Q: What does DFT (PBEsol) give for RbMoTeO6 in P312?
A: The density of states within about 0.2 eV of the Fermi energy is 0.194 states/eV per atom.

Q: What does WC give for Nb2Pd in P4/nmm?
A: The density of states within about 0.2 eV of the Fermi energy is 0.831 states/eV per atom.

Q: What does r2SCAN meta-GGA give for SnSi4Ge2C in Pm ((001) in-plane biaxial strain of +1%)?
A: The density of states within about 0.2 eV of the Fermi energy is 0.098 states/eV per atom, the ΔE vs. the undeformed cell is 2.365 meV/atom and the direction-averaged in-plane stress σip (positive for tension) is 1.913 GPa.

Task: estimate the DFT (PBEsol) result for NbRhNi in I4mm (fixed NbRhAu cell).
Answer: density of states within about 0.2 eV of the Fermi energy 0.679 states/eV per atom, mean Fermi speed 2.985 10⁵ m/s, orientationally averaged unscreened plasma frequency 3.680 eV, ωp (basal plane) 3.878 eV, c-axis unscreened plasma energy 3.247 eV and orientation-averaged ρλ product 14.25 10⁻¹⁶ Ω m²